PBEsol on HSE06 geometries gives an Al-for-Hf substitution (AlHf) in monoclinic HfO2 [#14] (charge 0, spin 1/2, about C1 symmetry, nucleus: Hf with 7 O at 2.03 to 2.29 Å, 2.29 Å from the atom with the most spin) (remark: a lower, rearranged state exists; the isotropic part lacks core polarization) a Hf-177 isotropic HFCC of -12.3 MHz and a dipolar ¹⁷⁷Hf hyperfine coupling constant T (A∥ = a_iso + 2T) of -0.51 MHz. HSE06 hybrid DFT predicts that an O vacancy holding one H (charge 0; as H on metal; the missing O was bonded to 2 In and 1 Zn; nearest metals In at 1.9 Å, In at 2.3 Å, Zn at 2.4 Å, In at 3.2 Å and Zn at 3.3 Å) in low-density amorphous InGaZnO4 (5.53 g/cm³) (remark: not checked against measurements; a learned potential made the glass) has an energy above the average of the two neighbouring charge states (positive values indicate a form that is never stable) of 0.51 eV. r2SCAN-D4//ωB97X-D3(BJ) predicts that the gas-phase dissociative electron attachment e⁻ + In(O2CH)2 → In(O2CH) + O2CH⁻ (remark: not checked against measurements) has an Eth (thermochemical, 0 K) of -1.06 eV. PBE0-D3(BJ)//ωB97X-D3(BJ) predicts that gaseous Y(MeCp)3 (name: tris(methylcyclopentadienyl)yttrium) (remark: not checked against measurements) has a vertical ionization energy of 6.72 eV and an ionization energy (adiabatic) of 6.66 eV. rev-vdW-DF2 gives the band of the O-H stretch of hydrogen-bonded OH bonded to two Al and Hf (2 modes per cell) at the reacting site after the step O-H* + HfI4 → O-HfI3* + HI on (0001)-oriented α-Al2O3 with a hydroxylated surface (15.3 bridging OH sites/nm²) (1.4 nm² cell) (remark: not checked against measurements; the product may have lower forms) an IR band intensity per simulation cell (electric field along the surface normal) of 15 km/mol. HSE06 on r2SCAN geometries predicts that an In atom (neighbours O at 2.05, 2.10, 2.13, 2.16, 2.28 and 2.51 Å; nearest metal Ga at 2.81 Å; 4.12 Å from the defect) at interstitial H (charge 0; as unbonded H; nearest metals Zn at 2.3 Å, Ga at 2.5 Å, Zn at 2.7 Å, Ga at 2.7 Å and In at 2.7 Å) in non-crystalline In–Ga–Zn oxide with [In]:[Ga]:[Zn] = 1:2:1 (remark: a learned potential made the glass; this form is never the stable one in HSE06) has a s contribution to the local spin moment in the PAW sphere of 0.005 electrons, a spin-up minus spin-down p occupancy of the atom's PAW sphere of 0.007 electrons and a nd↑ − nd↓ in the atom's PAW sphere of 0.002 electrons. PBEsol (partly with r2SCAN force constants) + T-matrix and Boltzmann transport gives interstitial H in zinc-blende GeSi [F-43m] (ordered model, charge -1, no free-carrier scattering, 1e20 defects/cm³) (remark: the same calculation in r2SCAN missed its lab check on dopants that give free carriers; from a small supercell, whose images affect the defect strongly; the real, disordered material conducts heat much less well) a κ_lat at 300 K with boundary scattering (L = 20 nm) of 8.15 W/m-K, a κ_lat at 300 K with boundary scattering (L = 100 nm) of 18.2 W/m-K and a κ_lat at 300 K with boundary scattering (L = 1000 nm) of 37.3 W/m-K. r2SCAN meta-GGA predicts that a substrate-free layer, 1.78 nm thick, parallel to the (110) plane of cubic Mo [#229] (8 atomic layers, 300 K, current along [1-1-1]) (remark: not checked against measurements) has a G_ball/W (ΔEF = -0.2 eV) of 29.1 G₀/nm, a G_ball/W (ΔEF = -0.1 eV) of 29.3 G₀/nm, a G_ball/W (ΔEF = +0.1 eV) of 30.8 G₀/nm and a G_ball/W (ΔEF = +0.2 eV) of 32.6 G₀/nm. DD-r2SCAN predicts that a Ga-for-Si substitution paired with an interstitial H atom (Ga_{Si}–H_{i}) in alpha-quartz SiO2 [#154] (net spin 1 μB at charge +1 and 0 μB at charge 0) (remark: from an extrapolated curve; such barriers missed their lab check, and real ones can be far lower) has a classical activation energy for hole capture at charge 0, from the CC diagram of 0.04 eV. harmonic transition-state theory on rev-vdW-DF2 predicts that the reaction HCl* → Cl* + H* on Al-terminated θ-CuAl2(001) precovered with 5.5 Cl per nm² (1.46 nm² cell) (remark: this method missed its lab check on clean surfaces' barriers; an adsorbed state may be short-lived) has a log10(k1/s⁻¹), forward step, T = 200 °C of 8.7, a log10(k1/s⁻¹), forward step, T = 300 °C of 9.3 and a log10(k1/s⁻¹), forward step, T = 400 °C of 9.6. optB88-vdW//rev-vdW-DF2 predicts that the reaction 3/2 Al(C2H5)3(g) + 1/2 [RhCl(CO)2]2(g) → RhAl(s) + 1/2 Al(C2H5)Cl2(g) + 2 C2H4(g) + 2 C2H6(g) + 2 CO(g) (remark: this method missed its lab check, putting depositions too far uphill) has an electronic energy of reaction of -1.27 eV, a ΔrG at 200 °C, pi = 1 bar for every gas of -4.24 eV, a ΔrG at 300 °C, pi = 1 bar for every gas of -4.81 eV and a ΔrG at 400 °C, pi = 1 bar for every gas of -5.37 eV. r2SCAN meta-GGA gives a free-standing 0.71 nm thick (100) film of CoSi2 [Fm-3m] (5 atomic layers, both faces Si-terminated) a separation of atomic planes 1 and 2 from the top after relaxation of 1.319 Å, a separation of atomic planes 2 and 3 from the top after relaxation of 1.314 Å and a separation of atomic planes 3 and 4 from the top after relaxation of 1.314 Å.